First-principles data

We ran r²SCAN+rVV10 on a single Sb adatom on Ti(0001) (remark: this method missed its lab check on barriers) and found that its adatom migration barrier for hopping in the most favourable direction is 0.100 eV.
When the gas-phase dissociation PCl2(NEt2) → PCl(NEt2) + Cl is calculated with CCSD(T)//ωB97X-D3(BJ) (remark: not checked against measurements), the ΔE_diss(0 K) is 3.48 eV.
When a free-standing (001) film of 6 cation layers cut from monoclinic (P21/c) Hf0.5Zr0.5O2 (Hf and Zr in alternate planes, 2×1 cell, bare, doped with 1 Ta for Hf and 1 N for O per 53 Å² cell, dopants in the outermost cation layer at the face with the lower vacuum level before doping) is calculated with one-shot HSE06 on r²SCAN+rVV10 orbitals and geometries (remark: not checked against measurements; the k-mesh can miss a band edge), the I_P at the higher-vacuum-level face (pre-doping) is 8.34 eV, the ionisation energy at the face with the lower vacuum level before doping is 7.47 eV, the E_A at the face with the higher vacuum level prior to doping is 3.66 eV, the EA on the side with the lower vacuum level before dopant incorporation is 2.80 eV and the calculated band gap (counting any surface states) is 4.67 eV.
When a Ga adatom on Cu(110) is calculated with transition-state theory on r²SCAN+rVV10 (remark: this method missed its lab check on barriers; the prefactor is assumed, and may be tenfold off), the exchange rate per path with a surface atom at 25 °C is 1.5e+07 s⁻¹, the exchange rate per path with a surface atom at 100 °C is 1.6e+08 s⁻¹, the exchange rate per path with a surface atom at 250 °C is 2.5e+09 s⁻¹ and the exchange rate per path with a surface atom at 400 °C is 1.1e+10 s⁻¹.
When the band of the O-H stretch of weakly hydrogen-bonded OH bonded to Si (the lower in wavenumber of 2 such; one mode per cell) at the reacting site before the step O-H* + Ir(MeCp)(chd) → O-Ir(chd)* + MeCpH (chd = 1,3-cyclohexadiene) on Q³ α-cristobalite SiO2(101) surface (4.9 SiOH nm⁻²) (1.6 nm² cell) is calculated with DFT (PBEsol) (remark: such values missed their lab check in r2SCAN+rVV10), the harmonic vibrational frequency is 3494 1/cm.
When a boron interstitial in galena (lead monosulfide) is calculated with DD-RSH-CAM (remark: a lower state may be missing; this method missed its lab check), the highest stable charge q is 3 e and the lowest stable charge state is 0.00 e.
We ran HSE06 hybrid DFT on a phosphorus–vacancy defect pair (P_Si–Vac_Si) in β-carborundum (3C polytype, charge -1, spin 1, about Cs symmetry, nucleus: Si with 4 C at 1.83 to 1.91 Å, 1.83 Å from the atom with the most spin, mean of 2 alike) and found that its ∫(ρ↑ − ρ↓) dV over the atom's Voronoi cell is 0.009 electrons, its s-projected spin magnetization within the atom's PAW sphere is -0.003 electrons, its local p-channel spin population (PAW-sphere projection) is -0.005 electrons and its d contribution to the site's PAW-sphere spin magnetisation is 0.009 electrons.
We ran DFT-LDA on ZrO2 (polar orthorhombic, No. 29) doped with Al on 3.12% of cation sites and Cl on 1.56% of anion sites (stress-free, one quasi-random Zr31AlO63Cl cell, single domain, axis 1 the long one and 3 along the polarization as counted from fluorite) (remark: not checked against measurements) and found that its stress-form piezoelectric constant (e33) is -1.93 C/m², its stress-form piezoelectric constant (e31) is -1.48 C/m², its stress-form piezoelectric constant (e32) is -1.90 C/m², its stress-form piezoelectric constant (e15) is -0.24 C/m² and its stress-form piezoelectric constant (e24) is 0.75 C/m².
We ran HISS on Ge on Si's site next to interstitial Si in diamond cubic Si in Fd-3m (net spin 1 μB at charge +1 and 0 μB at charge 0, in a metastable form at charge +1) (remark: it has rearranged away from the named sites; one charge is never the lowest (negative U); such values missed their lab check) and found that its vertical emission energy for radiative electron capture at charge state +1 is 0.57 eV, its Franck-Condon photoionization energy for electron release from charge 0 is 1.18 eV, its E_em for hole capture at q = 0 (vertical, if radiative) is 0.24 eV and its optical ionization energy (vertical) for hole detrapping from charge +1 is 0.85 eV.
We ran harmonic transition-state theory on optB88-vdW//rev-vdW-DF2 on *AlFI → *AlF + *I on Ni2Al3(10-11) (Al-terminated) (remark: the same calculation in rev-vdW-DF2 missed its lab check on barriers) and found that its log10(k_f/s⁻¹) at 200 °C is 8.9, its log10(k_f/s⁻¹) at 300 °C is 9.4, its log10(k_f/s⁻¹) at 400 °C is 9.8 and its log10 of the reverse reaction rate per site in s⁻¹ at unit coverages and 300 °C is 5.1.
We ran DD-PBE0 on HSE06 geometries on aluminum-site cobalt in wurtzite aluminium nitride in P63mc, no. 186 (charge 0, spin 2, about Cs symmetry, nucleus: Al with 4 N at 1.88 to 1.90 Å, 3.09 Å from the atom with the most spin) and found that its quadrupole coupling constant C_Q(²⁷Al) is 1.82 MHz and its ∫(ρ↑ − ρ↓) dV over the atom's Voronoi cell is 0.007 electrons.
We ran HSE06 on r²SCAN geometries on an O atom (neighbours Ga at 1.86 Å (which has 5 O), Ga at 1.92 Å (3 O), In at 2.21 Å (6 O); 2.36 Å from the defect) at an O vacancy with one H 2.9 Å away (charge -1; as H on metal; the missing O was bonded to 1 In and 2 Ga; the metals nearest to the vacant site are Ga at 1.4 Å, Ga at 1.6 Å, In at 2.2 Å, Ga at 2.8 Å and Ga at 3.5 Å) in amorphous In-Ga-Zn oxide (In:Ga:Zn = 2:3:1) (remark: such values missed their lab check; a learned potential made the glass; metals trap two of the electrons, and in HSE06 such forms are almost never as stable as charge +1) and found that its electric quadrupole coupling constant C_Q of the O-17 nucleus is 7.12 MHz and its EFG tensor asymmetry is 0.33.